Simulation summary

With a collision-limit estimate on PBE0-D3(BJ), we obtain for the gas-phase reaction [Ga(OEt)3]2 → 2 Ga(OEt)3 (remark: not checked against measurements) a log10 of an upper bound on the high-pressure rate constant in s⁻¹ (200 °C) of -2.6, a log10 of an upper bound on the high-pressure rate constant in s⁻¹ (300 °C) of 1.3 and a log10 of an upper bound on the high-pressure rate constant in s⁻¹ (400 °C) of 4.0. With a collision-limit estimate on r²SCAN-D4//PBE0-D3(BJ), we obtain for the gas-phase reaction Fe(thd)2 → Fe(thd) + thd (thd: 2,2,6,6-tetramethyl-3,5-heptanedionato) (remark: not checked against measurements; a ground state's spin is unsure) a log10 of an upper bound on the high-pressure rate constant in s⁻¹ (200 °C) of -31.7, a log10 of an upper bound on the high-pressure rate constant in s⁻¹ (300 °C) of -22.3 and a log10 of an upper bound on the high-pressure rate constant in s⁻¹ (400 °C) of -15.7. Calculations on the gas-phase reaction Si(OiPr)4 → Si(OiPr)3 + OiPr with a collision-limit estimate on PBE0-D3(BJ) (remark: not checked against measurements) yield a log10 of an upper bound on the high-pressure rate constant in s⁻¹ (200 °C) of -34.2, a log10 of an upper bound on the high-pressure rate constant in s⁻¹ (300 °C) of -24.5 and a log10 of an upper bound on the high-pressure rate constant in s⁻¹ (400 °C) of -17.6. With a collision-limit estimate on CCSD(T)//PBE0-D3(BJ), we obtain for the gas-phase reaction SiH2(NH3) → SiH2 + NH3 (remark: not checked against measurements) a log10 of an upper bound on the high-pressure rate constant in s⁻¹ (200 °C) of 5.4, a log10 of an upper bound on the high-pressure rate constant in s⁻¹ (300 °C) of 7.4 and a log10 of an upper bound on the high-pressure rate constant in s⁻¹ (400 °C) of 8.8. Calculations on the gas-phase reaction TeMeEt → TeMe + Et with a collision-limit estimate on ωB97M(2)//PBE0-D3(BJ) (remark: not checked against measurements; spin-orbit coupling is treated only roughly) yield a log10 of an upper bound on the high-pressure rate constant in s⁻¹ (200 °C) of -5.4, a log10 of an upper bound on the high-pressure rate constant in s⁻¹ (300 °C) of -1.2 and a log10 of an upper bound on the high-pressure rate constant in s⁻¹ (400 °C) of 1.7. Calculations on the gas-phase reaction SiH(NMe2)3 → Si(NMe2)3 + H with a collision-limit estimate on CCSD(T)//PBE0-D3(BJ) (remark: not checked against measurements) yield a log10 of an upper bound on the high-pressure rate constant in s⁻¹ (200 °C) of -26.3, a log10 of an upper bound on the high-pressure rate constant in s⁻¹ (300 °C) of -18.7 and a log10 of an upper bound on the high-pressure rate constant in s⁻¹ (400 °C) of -13.3. Calculations on the gas-phase reaction AlMe2(NHMe) → AlMe2 + NHMe with a collision-limit estimate on PBE0-D3(BJ) (remark: not checked against measurements) yield a log10 of an upper bound on the high-pressure rate constant in s⁻¹ (200 °C) of -25.7, a log10 of an upper bound on the high-pressure rate constant in s⁻¹ (300 °C) of -18.0 and a log10 of an upper bound on the high-pressure rate constant in s⁻¹ (400 °C) of -12.5. With a collision-limit estimate on PBE0-D3(BJ), we obtain for the gas-phase reaction V(NtBu)(OtBu)3 → V(NtBu)(OtBu)2 + OtBu (remark: not checked against measurements) a log10 of an upper bound on the high-pressure rate constant in s⁻¹ (200 °C) of -15.8, a log10 of an upper bound on the high-pressure rate constant in s⁻¹ (300 °C) of -9.3 and a log10 of an upper bound on the high-pressure rate constant in s⁻¹ (400 °C) of -4.7. With a collision-limit estimate on ωB97M(2)//PBE0-D3(BJ), we obtain for the gas-phase reaction AlCpMe2 → AlCpMe + Me (remark: not checked against measurements) a log10 of an upper bound on the high-pressure rate constant in s⁻¹ (200 °C) of -18.3, a log10 of an upper bound on the high-pressure rate constant in s⁻¹ (300 °C) of -11.9 and a log10 of an upper bound on the high-pressure rate constant in s⁻¹ (400 °C) of -7.4. Calculations on the gas-phase reaction HfCp2F2 → HfCp2F + F with a collision-limit estimate on ωB97M-V//PBE0-D3(BJ) (remark: not checked against measurements) yield a log10 of an upper bound on the high-pressure rate constant in s⁻¹ (200 °C) of -49.4, a log10 of an upper bound on the high-pressure rate constant in s⁻¹ (300 °C) of -37.8 and a log10 of an upper bound on the high-pressure rate constant in s⁻¹ (400 °C) of -29.6. Calculations on the gas-phase reaction AlMe2Et → AlMeEt + Me with a collision-limit estimate on ωB97M(2)//PBE0-D3(BJ) (remark: not checked against measurements) yield a log10 of an upper bound on the high-pressure rate constant in s⁻¹ (200 °C) of -21.4, a log10 of an upper bound on the high-pressure rate constant in s⁻¹ (300 °C) of -14.6 and a log10 of an upper bound on the high-pressure rate constant in s⁻¹ (400 °C) of -9.9. With a collision-limit estimate on ωB97M-V//PBE0-D3(BJ), we obtain for the gas-phase reaction YF2 → YF + F (remark: not checked against measurements) a log10 of an upper bound on the high-pressure rate constant in s⁻¹ (200 °C) of -51.2, a log10 of an upper bound on the high-pressure rate constant in s⁻¹ (300 °C) of -39.6 and a log10 of an upper bound on the high-pressure rate constant in s⁻¹ (400 °C) of -31.4. With a collision-limit estimate on r²SCAN-D4//PBE0-D3(BJ), we obtain for the gas-phase reaction GaCl(OiPr)2 → GaCl(OiPr) + OiPr (remark: not checked against measurements) a log10 of an upper bound on the high-pressure rate constant in s⁻¹ (200 °C) of -18.0, a log10 of an upper bound on the high-pressure rate constant in s⁻¹ (300 °C) of -11.3 and a log10 of an upper bound on the high-pressure rate constant in s⁻¹ (400 °C) of -6.7. Calculations on the gas-phase reaction MoCl3 → MoCl2 + Cl with a collision-limit estimate on ωB97M(2)//PBE0-D3(BJ) (remark: not checked against measurements) yield a log10 of an upper bound on the high-pressure rate constant in s⁻¹ (200 °C) of -25.7, a log10 of an upper bound on the high-pressure rate constant in s⁻¹ (300 °C) of -18.3 and a log10 of an upper bound on the high-pressure rate constant in s⁻¹ (400 °C) of -13.0. With a collision-limit estimate on CCSD(T)//PBE0-D3(BJ), we obtain for the gas-phase reaction [InH2(NMe2)]2 → 2 InH2(NMe2) (remark: not checked against measurements) a log10 of an upper bound on the high-pressure rate constant in s⁻¹ (200 °C) of -3.2, a log10 of an upper bound on the high-pressure rate constant in s⁻¹ (300 °C) of 0.8 and a log10 of an upper bound on the high-pressure rate constant in s⁻¹ (400 °C) of 3.5. With a collision-limit estimate on ωB97M(2)//PBE0-D3(BJ), we obtain for the gas-phase reaction AlEt2Cl → AlEt2 + Cl (remark: not checked against measurements) a log10 of an upper bound on the high-pressure rate constant in s⁻¹ (200 °C) of -39.9, a log10 of an upper bound on the high-pressure rate constant in s⁻¹ (300 °C) of -30.0 and a log10 of an upper bound on the high-pressure rate constant in s⁻¹ (400 °C) of -23.1. With a collision-limit estimate on PBE0-D3(BJ), we obtain for the gas-phase reaction AlEt3(SMe2) → AlEt3 + Me2S (remark: not checked against measurements) a log10 of an upper bound on the high-pressure rate constant in s⁻¹ (200 °C) of 9.9, a log10 of an upper bound on the high-pressure rate constant in s⁻¹ (300 °C) of 11.3 and a log10 of an upper bound on the high-pressure rate constant in s⁻¹ (400 °C) of 12.3. With a collision-limit estimate on PBE0-D3(BJ), we obtain for the gas-phase reaction Co(mmp)2 → Co(mmp) + mmp (mmp: 1-methoxy-2-methyl-2-propoxo) (remark: not checked against measurements; a ground state's spin is unsure) a log10 of an upper bound on the high-pressure rate constant in s⁻¹ (200 °C) of -26.9, a log10 of an upper bound on the high-pressure rate constant in s⁻¹ (300 °C) of -18.5 and a log10 of an upper bound on the high-pressure rate constant in s⁻¹ (400 °C) of -12.6. With a collision-limit estimate on ωB97M(2)//PBE0-D3(BJ), we obtain for the gas-phase reaction La(OiPr)3 → La(OiPr)2 + OiPr (remark: not checked against measurements) a log10 of an upper bound on the high-pressure rate constant in s⁻¹ (200 °C) of -30.4, a log10 of an upper bound on the high-pressure rate constant in s⁻¹ (300 °C) of -21.7 and a log10 of an upper bound on the high-pressure rate constant in s⁻¹ (400 °C) of -15.5. With a collision-limit estimate on PBE0-D3(BJ), we obtain for the gas-phase reaction ZnClBr → ZnBr + Cl (remark: not checked against measurements) a log10 of an upper bound on the high-pressure rate constant in s⁻¹ (200 °C) of -29.4, a log10 of an upper bound on the high-pressure rate constant in s⁻¹ (300 °C) of -21.4 and a log10 of an upper bound on the high-pressure rate constant in s⁻¹ (400 °C) of -15.7. With a collision-limit estimate on CCSD(T)//PBE0-D3(BJ), we obtain for the gas-phase reaction HfI(NMe2)3 → HfI(NMe2)2 + NMe2 (remark: not checked against measurements) a log10 of an upper bound on the high-pressure rate constant in s⁻¹ (200 °C) of -25.3, a log10 of an upper bound on the high-pressure rate constant in s⁻¹ (300 °C) of -17.3 and a log10 of an upper bound on the high-pressure rate constant in s⁻¹ (400 °C) of -11.7. Calculations on the gas-phase reaction MoCl4(OH) → MoCl3(OH) + Cl with a collision-limit estimate on ωB97M-V//PBE0-D3(BJ) (remark: not checked against measurements) yield a log10 of an upper bound on the high-pressure rate constant in s⁻¹ (200 °C) of -4.9, a log10 of an upper bound on the high-pressure rate constant in s⁻¹ (300 °C) of -1.1 and a log10 of an upper bound on the high-pressure rate constant in s⁻¹ (400 °C) of 1.6. With a collision-limit estimate on PBE0-D3(BJ), we obtain for the gas-phase reaction [Mo(OMe)4]2 → 2 Mo(OMe)4 (remark: not checked against measurements; a ground state's spin is unsure) a log10 of an upper bound on the high-pressure rate constant in s⁻¹ (200 °C) of -1.7, a log10 of an upper bound on the high-pressure rate constant in s⁻¹ (300 °C) of 1.8 and a log10 of an upper bound on the high-pressure rate constant in s⁻¹ (400 °C) of 4.2. Calculations on the gas-phase reaction [Pb(NH2)2]2 → 2 Pb(NH2)2 with a collision-limit estimate on CCSD(T)//PBE0-D3(BJ) (remark: not checked against measurements) yield a log10 of an upper bound on the high-pressure rate constant in s⁻¹ (200 °C) of 2.6, a log10 of an upper bound on the high-pressure rate constant in s⁻¹ (300 °C) of 5.7 and a log10 of an upper bound on the high-pressure rate constant in s⁻¹ (400 °C) of 7.8. With a collision-limit estimate on r²SCAN-D4//PBE0-D3(BJ), we obtain for the gas-phase reaction AlH3(CO) → AlH3 + CO (remark: not checked against measurements) a log10 of an upper bound on the high-pressure rate constant in s⁻¹ (200 °C) of 9.6, a log10 of an upper bound on the high-pressure rate constant in s⁻¹ (300 °C) of 10.7 and a log10 of an upper bound on the high-pressure rate constant in s⁻¹ (400 °C) of 11.5. Calculations on the gas-phase reaction Co(CO)2(NO)(PH3) → Co(CO)(NO)(PH3) + CO with a collision-limit estimate on ωB97M-V//PBE0-D3(BJ) (remark: not checked against measurements; the functionals disagree widely; spin-contaminated) yield a log10 of an upper bound on the high-pressure rate constant in s⁻¹ (200 °C) of 5.5, a log10 of an upper bound on the high-pressure rate constant in s⁻¹ (300 °C) of 7.8 and a log10 of an upper bound on the high-pressure rate constant in s⁻¹ (400 °C) of 9.4. Calculations on the gas-phase reaction Cr(thd)3 → Cr(thd)2 + thd (thd: 2,2,6,6-tetramethyl-3,5-heptanedionato) with a collision-limit estimate on ωB97M(2)//PBE0-D3(BJ) (remark: not checked against measurements) yield a log10 of an upper bound on the high-pressure rate constant in s⁻¹ (200 °C) of -17.9, a log10 of an upper bound on the high-pressure rate constant in s⁻¹ (300 °C) of -10.9 and a log10 of an upper bound on the high-pressure rate constant in s⁻¹ (400 °C) of -5.9. Calculations on the gas-phase reaction W(CO)5(PH3) → W(CO)5 + PH3 with a collision-limit estimate on ωB97M-V//PBE0-D3(BJ) (remark: not checked against measurements) yield a log10 of an upper bound on the high-pressure rate constant in s⁻¹ (200 °C) of 0.3, a log10 of an upper bound on the high-pressure rate constant in s⁻¹ (300 °C) of 3.4 and a log10 of an upper bound on the high-pressure rate constant in s⁻¹ (400 °C) of 5.6. With a collision-limit estimate on PBE0-D3(BJ), we obtain for the gas-phase reaction GaEt3(NH3) → GaEt3 + NH3 (remark: not checked against measurements) a log10 of an upper bound on the high-pressure rate constant in s⁻¹ (200 °C) of 9.7, a log10 of an upper bound on the high-pressure rate constant in s⁻¹ (300 °C) of 11.0 and a log10 of an upper bound on the high-pressure rate constant in s⁻¹ (400 °C) of 11.8. Calculations on the gas-phase reaction SiF3(Me-amd) → SiF2(Me-amd) + F (Me-amd: N,N'-dimethylacetamidinato) with a collision-limit estimate on ωB97M-V//PBE0-D3(BJ) (remark: not checked against measurements) yield a log10 of an upper bound on the high-pressure rate constant in s⁻¹ (200 °C) of -56.5, a log10 of an upper bound on the high-pressure rate constant in s⁻¹ (300 °C) of -43.5 and a log10 of an upper bound on the high-pressure rate constant in s⁻¹ (400 °C) of -34.3. Calculations on the gas-phase reaction [Li(OiPr)]2 → 2 Li(OiPr) with a collision-limit estimate on ωB97M-V//PBE0-D3(BJ) (remark: not checked against measurements) yield a log10 of an upper bound on the high-pressure rate constant in s⁻¹ (200 °C) of -7.1, a log10 of an upper bound on the high-pressure rate constant in s⁻¹ (300 °C) of -2.5 and a log10 of an upper bound on the high-pressure rate constant in s⁻¹ (400 °C) of 0.7. With a collision-limit estimate on CCSD(T)//PBE0-D3(BJ), we obtain for the gas-phase reaction AlCl2(OiPr) → AlCl(OiPr) + Cl (remark: not checked against measurements) a log10 of an upper bound on the high-pressure rate constant in s⁻¹ (200 °C) of -36.6, a log10 of an upper bound on the high-pressure rate constant in s⁻¹ (300 °C) of -27.3 and a log10 of an upper bound on the high-pressure rate constant in s⁻¹ (400 °C) of -20.7.